Computed values

compound, symmetry, method, result
K3EuSb2O6, "P-3m1, trigonal", r2SCAN, effective mass of electrons in the (001) plane 5.0 m_0; effective electron mass in the c direction 34 m_0
FrTlCl3, R-3, HSE06, "computed smallest direct band-gap energy E_g,dir 2.24 eV; computed band gap in the presence of spin-orbit coupling 1.57 eV; computed minimum direct band gap with spin-orbit coupling 2.23 eV"
SrMgZn, "P4/nmm, tetragonal", r2SCAN, Sr 4d PDOS at E_F (states/eV/Sr atom) 0.87; Zn 3d PDOS at E_F (states/eV/Zn atom) 0.004
BaGa2Si2O8, "C2/c, monoclinic", r2SCAN, d_NN(Si–O) 1.61 angstrom; d_NN(Ga–O) 1.80 angstrom; d_NN(Ba–O) 2.63 angstrom
Li3PtRh3O8, "R-3m, rhombohedral", r2SCAN, density of states effective mass for electrons 3.8 m_0; electron effective density of states (Nc) at 300 K 1.9e+20 cm⁻³; gap to the next-higher conduction band 0.00 eV; hole effective mass m_h* 5.3 m_0; hole DOS mass m_dh 10 m_0; VB effective density of states at 300 K 8.2e+20 cm⁻³
Yb2Ge, "Pnma, orthorhombic", r2SCAN, mean atoms-in-molecules (AIM) charge on Yb 1.15 e; mean atoms-in-molecules (AIM) charge on Ge -2.30 e
Zr4ZnAlC2, "P-6m2, hexagonal", r2SCAN, d_NN(Zr–C) 2.30 angstrom; d_NN(Zr–Zn) 3.01 angstrom; d_NN(Zr–Al) 3.05 angstrom
ZnCoTe3O8, "C2, monoclinic", r²SCAN+U, second-order elastic constant C46 3.7 GPa